{"compound": "amorphous Ga-Zn oxide (Ga:Zn = 1:5)", "system": "Zn atom (bonded to 4 O; 3.83 Å from the defect) at an O vacancy (charge +2; the missing O was bonded to 1 Ga and 2 Zn; nearest metals Zn at 2.2 Å, Zn at 2.3 Å, Ga at 2.7 Å, Ga at 3.1 Å and Zn at 3.3 Å)", "method": "LAK on r2SCAN geometries", "remark": "such values missed their lab check; a learned potential made the glass; includes a lasting rearrangement of the glass", "⁶⁷Zn quadrupolar coupling constant C_Q [MHz]": 23.8}